First-principles data

## C2H6Cl5SeTa (Cmc21), +1.12% shear, axes [001] and [100]
rVV10 results
remark: doubtful: the cell may not be fully relaxed
conduction-band effective mass: 4.34 m0

## Hf4PtPd (P4/mmm)
r²SCAN results
average volume per atom: 19.2 Å^3/atom